Calculated properties

According to r²SCAN, tetragonal Zn₂CoTi (space group I4/mmm) has a mass density of 7.40 g/cm3, an E_hull (compound itself excluded from the hull) of 119 meV atom⁻¹, a cohesive energy Ec of 3.22 eV/atom and a density of states at the Fermi energy of 0.36 per eV per atom.
According to r²SCAN, from the Fermi surface, orthorhombic Ni₄ZrHf₃ (space group Imm2) has an average Drude plasma frequency of 3.61 eV.
According to r²SCAN, TlSrPb2SnV3O12 (space group P-1) has a bulk elastic modulus of 28 GPa.
According to r²SCAN, tetragonal Ni₁₄ScSi (space group P4/mmm) has a V/N of 11.0 A^3/atom.
At the r²SCAN+rVV10 level, tetragonal Hf₂YRbO₆ (space group P4/mmm) shows a V/N of 16.6 A^3/atom.
According to r²SCAN+U, triclinic V₄Co₃CaO₁₂ (space group P1) (remark: the magnetic order is undecided) has a net magnetic moment μ of 0.00 Bohr magnetons per atom.
According to r²SCAN+rVV10, K2Pt2In (space group P-3m1) has a bulk elastic modulus of 26 GPa.
At the rev-vdW-DF2 level, YAgS4 (space group P4/nbm) shows a mass density of 4.62 g/cm3 and an E_hull (compound itself excluded from the hull) of 81 meV atom⁻¹.